* SrBaI3 (Cmc2_1): hybrid DFT (HSE06) calculated band gap 0.77 eV
* MnCd2Br6 (P-31m): r²SCAN+rVV10 calculated band gap 2.80 eV